DFT results

r²SCAN+rVV10 predicts that a sheet of 2H-WSSe in P63mc (1 layer) has a hole effective mass mh* harmonically averaged over directions of 0.455 m_e.

PBE+D3(BJ) predicts that Zn₂HgSe₃ in Imm2 has a hole effective mass mh* harmonically averaged over directions of 0.110 m_e.

GGA-PBE predicts that Sn₂GeSi₃N₈ in Pm (remark: doubtful) has a hole effective mass mh* harmonically averaged over directions of 1.926 m_e.

TPSS gives ordered Cs₀.₅Rb₀.₅O in Imm2 a hole effective mass mh* harmonically averaged over directions of 1.956 m_e.

r²SCAN predicts that TiZrN₂Cl₂ in P2/m has a hole effective mass mh* harmonically averaged over directions of 0.886 m_e.

r²SCAN+D3(BJ) gives GaIn₃Se₃S in Pm a hole effective mass mh* harmonically averaged over directions of 0.277 m_e.

GGA-PBEsol gives Ga2AlPAs2 in Imm2 a hole effective mass mh* harmonically averaged over directions of 0.149 m_e.

PBE+D3 predicts that ordered MgCl₀.₅Br₁.₅ in P2/m (remark: doubtful) has a hole effective mass mh* harmonically averaged over directions of 1.085 m_e.

rev-vdW-DF2 predicts that a free-standing 2D crystal of LiNH₂O₃ in P2₁/c (2 layers) (remark: doubtful) has a hole effective mass mh* harmonically averaged over directions of 3.822 m_e.

r²SCAN predicts that AlInS₃ in Cc has a hole effective mass mh* harmonically averaged over directions of 1.399 m_e.

rev-vdW-DF2 predicts that a sheet of orthorhombic GeS in Pnma (1 layer) (remark: doubtful) has a hole effective mass mh* harmonically averaged over directions of 0.757 m_e.

GLLB-SC gives ZnCd₂Cl₆ in C2/m (remark: doubtful) a hole effective mass mh* harmonically averaged over directions of 1.962 m_e.

GGA-PBE gives Zn₃SSeTe in Cm (remark: doubtful) a hole effective mass mh* harmonically averaged over directions of 0.234 m_e.

r²SCAN predicts that SnHfSi₂O₈ in Cm has a hole effective mass mh* harmonically averaged over directions of 4.180 m_e.

LDA predicts that a free-standing 2D crystal of MoSSe in P6₃mc (1 layer) (remark: doubtful) has a hole effective mass mh* harmonically averaged over directions of 0.681 m_e.

GGA-PBE gives Ga6AsN5 in P31m a hole effective mass mh* harmonically averaged over directions of 0.341 m_e.